{"compound": "La2Si2O7", "space_group": "C2/m, no. 12", "method": "HSE12", "remark": "doubtful", "harmonic average of the effective mass of holes over crystal directions [m_e]": 1.172}
{"compound": "Zr3HfS3Se5", "space_group": "Cm, no. 8", "method": "r2SCAN+D3(BJ)", "harmonic average of the effective mass of holes over crystal directions [m_e]": 0.308}
{"compound": "C2N2S", "space_group": "Pbca", "system": "+3% biaxial strain in the (100) plane, other dimensions held", "method": "rVV10", "harmonic average of the effective mass of holes over crystal directions [m_e]": 4.643, "ΔE vs. the undeformed cell [meV/atom]": 2.403, "mean biaxial stress (tension positive) [GPa]": 0.684}
{"compound": "HgCdPb2Se4", "space_group": "I-42m, no. 121", "method": "PBEsol", "harmonic average of the effective mass of holes over crystal directions [m_e]": 0.700}
{"compound": "Rb2SBr4", "space_group": "I4/mmm, no. 139", "system": "+1.5% shear deformation between [100] and [001]", "method": "rSCAN", "remark": "doubtful", "harmonic average of the effective mass of holes over crystal directions [m_e]": 7.358}
{"compound": "BiNa2K", "space_group": "Pmmn, no. 59", "method": "r2SCAN", "remark": "doubtful", "harmonic average of the effective mass of holes over crystal directions [m_e]": 0.154}
{"compound": "Ge5S4Se6", "space_group": "C2/m, no. 12", "method": "r2SCAN+D3(BJ)", "remark": "doubtful: the gap is so narrow that the bands may be inverted", "harmonic average of the effective mass of holes over crystal directions [m_e]": 0.372}
{"compound": "KCN", "space_group": "R3m", "system": "at 5 GPa", "method": "LDA", "remark": "doubtful", "harmonic average of the effective mass of holes over crystal directions [m_e]": 2.783}
{"compound": "Mg2As2O7", "space_group": "C2/m", "system": "on the lattice of Mg2Ta2O7", "method": "HSE06", "remark": "doubtful", "harmonic average of the effective mass of holes over crystal directions [m_e]": 1.838}
{"compound": "Sb6SeTe8", "space_group": "P3m1", "method": "r2SCAN+rVV10", "remark": "doubtful: the gap is so narrow that the bands may be inverted", "harmonic average of the effective mass of holes over crystal directions [m_e]": 0.117}
{"compound": "SnAu2BaSeO3", "space_group": "P1, no. 1", "method": "r2SCAN", "remark": "doubtful", "harmonic average of the effective mass of holes over crystal directions [m_e]": 1.491}
{"compound": "Ga2AlAg3S6", "space_group": "P31c, no. 159", "system": "+2.4% [11-20] uniaxial strain", "method": "PBEsol", "remark": "doubtful", "harmonic average of the effective mass of holes over crystal directions [m_e]": 0.632}
{"compound": "FeCaRbCsH6", "space_group": "P3m1, no. 156", "method": "N12-SX", "remark": "doubtful", "harmonic average of the effective mass of holes over crystal directions [m_e]": 9.201}
{"compound": "Zn4CdMgO6", "space_group": "P3, no. 143", "method": "PBEsol", "harmonic average of the effective mass of holes over crystal directions [m_e]": 0.497}
{"compound": "InK2Br4Cl", "space_group": "I4mm, no. 107", "method": "r2SCAN", "remark": "doubtful", "harmonic average of the effective mass of holes over crystal directions [m_e]": 1.716}
{"compound": "C4H9NO4Se", "space_group": "Pc, no. 7", "system": "under 3 GPa", "method": "rVV10", "remark": "doubtful: the cell isn't fully relaxed", "harmonic average of the effective mass of holes over crystal directions [m_e]": 1.550}
{"compound": "alpha-KrF2", "space_group": "I4/mmm, no. 139", "system": "under 4 GPa", "method": "rVV10", "remark": "doubtful", "harmonic average of the effective mass of holes over crystal directions [m_e]": 2.021}
{"compound": "CaBaSbBr", "space_group": "R-3m, no. 166", "method": "PBEsol", "remark": "doubtful: two programs disagree under PBEsol", "harmonic average of the effective mass of holes over crystal directions [m_e]": 2.583}
{"compound": "InZnAgTe3", "space_group": "Cm, no. 8", "method": "mBJ", "harmonic average of the effective mass of holes over crystal directions [m_e]": 0.693}
{"compound": "Li2InBS4", "space_group": "I-4", "method": "optPBE-vdW", "remark": "doubtful", "harmonic average of the effective mass of holes over crystal directions [m_e]": 1.250}
{"compound": "C10H14O4Pt", "space_group": "P-1, no. 2", "method": "rVV10", "remark": "doubtful", "harmonic average of the effective mass of holes over crystal directions [m_e]": 2.343}
{"compound": "Cd3MgS4", "space_group": "R3m, no. 160", "method": "vdW-DF-C09", "harmonic average of the effective mass of holes over crystal directions [m_e]": 0.388}
{"compound": "Be2Si2SbAs3", "space_group": "C2", "method": "PBEsol", "harmonic average of the effective mass of holes over crystal directions [m_e]": 0.196, "median ħω of optical transitions [eV]": 3.961}
{"compound": "ZnMg2Ge2O7", "space_group": "P-421m, no. 113", "method": "r2SCAN", "remark": "doubtful", "harmonic average of the effective mass of holes over crystal directions [m_e]": 2.743}
{"compound": "TlH2N", "space_group": "P21/m, no. 11", "system": "(001) plane strained biaxially by +1.5%, remaining dimensions unchanged", "method": "rev-vdW-DF2", "remark": "doubtful: a control may not isolate what it is meant to, or may not be quite as described", "harmonic average of the effective mass of holes over crystal directions [m_e]": 0.885, "ΔE vs. the undeformed cell [meV/atom]": 0.280, "mean biaxial stress (tension positive) [GPa]": 0.513}
{"compound": "PbRuNbLi", "space_group": "F-43m, no. 216", "method": "LDA", "harmonic average of the effective mass of holes over crystal directions [m_e]": 0.609, "Hill-averaged shear modulus G_H [GPa]": 58.13, "E_VRH [GPa]": 156.1, "elastic stiffness coefficient c11 [GPa]": 222.5, "elastic stiffness coefficient c12 [GPa]": 136.7}
{"compound": "Cd4HfSiO8", "space_group": "P2/m", "method": "SOGGA11", "harmonic average of the effective mass of holes over crystal directions [m_e]": 2.709}
{"compound": "double perovskite PtZnLa2O6", "method": "vdW-DF-cx", "harmonic average of the effective mass of holes over crystal directions [m_e]": 1.798}
{"compound": "Zn2CaO3", "space_group": "P3m1, no. 156", "method": "r2SCAN", "remark": "doubtful", "harmonic average of the effective mass of holes over crystal directions [m_e]": 1.232}
{"compound": "MgCdS2", "space_group": "I-42d, no. 122", "method": "HSE06", "remark": "doubtful: two programs disagree under PBEsol", "harmonic average of the effective mass of holes over crystal directions [m_e]": 0.556}
{"compound": "Hf7Cd2O16", "space_group": "R-3, no. 148", "method": "r2SCAN", "remark": "doubtful", "harmonic average of the effective mass of holes over crystal directions [m_e]": 6.632}
{"compound": "WLa2O6", "space_group": "C2/m, no. 12", "method": "PBEsol", "remark": "doubtful", "harmonic average of the effective mass of holes over crystal directions [m_e]": 2.354}